{"formula": "InN3ScY", "sg": "P4/nmm", "case": "(100) surface, 9.9 Å film", "xc": "r²SCAN+rVV10", "electron affinity [eV]": 3.1}
{"formula": "BaLa2O6Sr3", "sg": "C2", "xc": "TM", "remark": "doubtful: it includes the strain energy of another functional's geometry", "energy of formation [eV/atom]": -2.8}